| formula | space group | case | theory | remark | result | expt. |
|---|---|---|---|---|---|---|
| bismuth oxytelluride | R$\bar{3}$m | - | PBE+D3(BJ) | - | crystallographic density D$_x$ 8.907 g/cm^3; mean nearest-neighbour distance 2.503 Å; lattice parameter a 3.853 Å; c-axis length 25.13 Å; mean Te-site bond distance (CN = 6) 3.211 Å | - |
| Al5P4As | R3m | on the lattice of Ga5P4As | PBE | - | ε$_s$ 10.6 | - |
| SnSiGeO6 | P1 | -4.5% biaxial strain in the (001) plane, other dimensions held | PBE | doubtful | direction-averaged hole mass m$_h$ (harmonic mean) 4.866 m₀ | - |
| Ti5C2N3 | R-3m | -3% biaxial strain in the (0001) plane | MS2 | - | electronic density of states near the Fermi level (within about 0.2 eV) 0.300 states/eV per atom; strain energy 36.99 meV/atom; avg. in-plane stress (+ = tension) -20.21 GPa | - |
| TaMoS$_4$ | - | 2D sheet, in-plane strain: +3%, biaxial | PBE | - | WF 6.05 eV | - |
| Ca$_3$ZrTi$_2$O$_9$ | P4/mmm | - | rigid-ion Morse (force field) | - | softest optical mode frequency at q = 0 (negative if unstable) 30.30 cm^-1 | - |
| zirconium(IV) silicate | F$\bar{4}$3m | - | PBE | - | Hill shear modulus 20.21 GPa; Young's modulus (Voigt–Reuss–Hill average) 56.91 GPa | ZrSiO4 (phase not stated): shear modulus = 109 GPa (isotropic average); ZrSiO4 (zircon, I41/amd): Young's modulus = 207 GPa (ceramic, 5-15% porosity) |
| Ti$_4$NiP | P4/mcc | (100) in-plane biaxial strain of +1.5%, no out-of-plane cell relaxation | PBEsol | - | mean nearest-neighbour distance 2.534 Å; minimum first-shell coordination distance d$_{min}$ of Ni 2.479 Å; distance from Ni to its farthest first-shell neighbor 2.578 Å | - |
| strontium monoxide | P6$_3$/mmc | wurtzite-type initial configuration | RPBE | - | calculated smallest direct gap 2.694 eV | SrO (NaCl structure, Fm-3m): smallest direct gap = 5.79 eV (2 K, at X) |
| Ho$_2$Co$_2$In | Pbam | - | PBE | - | cell volume per atom 19.7 Å^3/atom | - |
| RuNiGe$_2$ | P2$_1$ | (010) plane strained biaxially by -3% | PBE | - | cell volume per atom 13.6 Å^3/atom | - |
| Sn6O | P-31m | - | PBEsol | - | crystallographic density D$_x$ 7.331 g/cm^3; mean nearest-neighbour distance 2.462 Å; lattice parameter a 6.078 Å; c-axis length 5.156 Å; first-shell ⟨d⟩ at the Sn site 2.462 Å | - |
| tetragonal silicon(IV) sulfide | - | (001) plane strained biaxially by -1.5% | PBEsol0 | - | calculated band gap 4.30 eV | - |
| yttrium(III) fluoride | Pnma | (001) in-plane biaxial strain of +4.5%, no out-of-plane cell relaxation | PBE | - | mean nearest-neighbour distance 2.279 Å; minimum first-shell coordination distance d$_{min}$ of Y 2.215 Å; distance from Y to its farthest first-shell neighbor 2.503 Å | - |
| NbSSe | R3m | - | rVV10 | - | electronic density of states near the Fermi level (within about 0.2 eV) 0.977 states/eV per atom; mean Fermi speed 2.094 10⁵ m/s | - |
| SnPb$_4$Se$_5$ | I$\bar{4}$m2 | in the unit cell of ZnPb$_4$Se$_5$ | r2SCAN | - | electronic density of states near the Fermi level (within about 0.2 eV) 0.149 states/eV per atom | - |
| GaSc$_3$N$_4$ | P$\bar{4}$3m | - | PBE | - | Hill shear modulus 47.18 GPa; Young's modulus (Voigt–Reuss–Hill average) 127.5 GPa; C$_{11}$ 178.2 GPa; C$_{12}$ 125.6 GPa; C$_{44}$ 69.77 GPa | - |
| demicheleite-(Cl) (bismuth thiochloride) | - | (001) plane strained biaxially by -0.5% | PBE+D3(BJ) | - | electron effective mass m* 0.74 m₀ | - |
| PtSiCSn | P3m1 | (0001) plane strained biaxially by +0.75% | LDA | - | electronic density of states near the Fermi level (within about 0.2 eV) 0.315 states/eV per atom | - |
| InAl$_2$N$_3$ | Cm | (010) plane strained biaxially by -2.4% | PBE | - | distance from N to its farthest first-shell neighbor 2.163 Å; strain perpendicular to the (010) plane 1.847 % | - |
| SnGeSe$_2$ | - | 2D sheet | PBE | - | calculated smallest direct gap 1.282 eV | - |
| ZrS2 | - | sheet | LDA | - | softest optical mode frequency at q = 0 (negative if unstable) 165.8 cm^-1 | - |
| InGaSe$_2$ | I222 | (001) plane strained biaxially by -0.75% | PBE | - | calculated band gap 0.00 eV | - |
| aluminum orthoarsenate | P3$_2$21 | - | mBJ | doubtful | direction-averaged hole mass m$_h$ (harmonic mean) 5.138 m₀ | - |